{"compound": "GeSnS3Se", "space_group": "P3m1", "method": "r²SCAN+D3(BJ)", "calculated density [g/cc]": 4.600, "average nearest-neighbor distance ⟨dNN⟩ [Å]": 2.521, "unit cell dimension a [Å]": 3.580, "unit-cell parameter c [Å]": 11.92, "mean distance between the germanium site and the 6 closest atoms [Å]": 2.460}
{"compound": "AlBN2", "space_group": "P3m1, no. 156", "system": "biaxially strained by -4.5% in the (0001) plane, cell otherwise fixed", "method": "r²SCAN", "E(ε) − E(0) [meV per atom]": 73.89, "avg. in-plane stress (+ = tension) [GPa]": -34.29}